DFT results

[DFT (PBEsol)] Hf2WPd (P4/mmm), +1.5% uniaxial strain along [110]: DOS within ~0.2 eV of E_F = 0.678 states/eV per atom, average Fermi velocity = 4.347 10⁵ m/s, E_strain = 2.619 meV per atom, σ (uniaxial, tension positive) = 3.035 GPa
[hybrid DFT (HSE06)] NbVN2 (P3m1): DOS within ~0.2 eV of E_F = 0.204 states/eV per atom, average Fermi velocity = 4.216 10⁵ m/s, Voigt–Reuss–Hill shear modulus = 59.16 GPa, VRH Young's modulus = 165.0 GPa, C11 = 311.4 GPa, C12 = 200.4 GPa
[DFT (r2SCAN)] VSi (P213), on the lattice of CrSi: DOS within ~0.2 eV of E_F = 0.405 states/eV per atom
[DFT (r2SCAN)] CuGaO6W2 (R3), biaxially strained by +0.8% in the (0001) plane: DOS within ~0.2 eV of E_F = 0.535 states/eV per atom, E_strain = 1.318 meV per atom, ⟨σ_∥⟩ (tension positive) = 2.426 GPa